{"formula": "Ir4Pt", "sg": "I4/m", "xc": "AM05", "volume [Å^3/atom]": 14}
{"formula": "As2AuIn", "sg": "P2/m", "xc": "HSE06", "remark": "doubtful", "Fermi-surface average of vF [10⁵ m/s]": 7.044}